formula, space group, system, method, remark, result
K4AgCl5, I4, -, N12-SX, -, calculated smallest direct gap 4.540 eV
IrBi3O7, Cmcm, "S_Bi center (4-fold site), 1 of 12 replaced", r²SCAN, doubtful: the cell's symmetry or starting geometry may have kept it from a lower structure, DOS near E_F (about ±0.4 eV) 0.366 states/eV per atom
ZrSnS3Se, C2/m, "Pb_Sn center (next to 4 S and 2 Se), 1 of 4 replaced", PET-OMAD-S+D3(BJ) (machine-learned potential), -, energy of substitution 1.32 eV
LaRh2GaGe, I4mm, "In substituting for Ga, 1 in 5", SCAN+rVV10, doubtful: it includes the strain energy of another functional's geometry, energy of substitution 0.98 eV